Task: estimate the RPBE//r2SCAN+rVV10 result for the reaction O-SiMe3* + SiH2Cl2 → O-SiH2Cl* + SiMe3Cl (inhibitor's displacement; following O-H* + SiMe3(NMe2) → O-SiMe3* + HNMe2; the grafted Si is bonded to one O of the surface) on α-cristobalite SiO$_{2}$(101) with 4.9 Q3 silanols (single Si-OH) per nm² (1.63 nm² cell) (remark: not checked against measurements).
Answer: surface reaction barrier from the adsorbed reactant, E$_{act}$ 2.73 eV, ΔE‡ measured from the infinitely separated reactants 2.95 eV and maximum uphill energy along the full pathway through desorption, from any state to any later one 2.95 eV